First-principles data

compound; space group; case; theory; mean density of states in a window of roughly ±0.4 eV centred on EF [states/eV per atom]
TiNi3Si8; R-3m, #166; Pd-on-Ni substitution (PdNi) (site 2 of 2), 1 out of 12; optB88-vdW; 0.405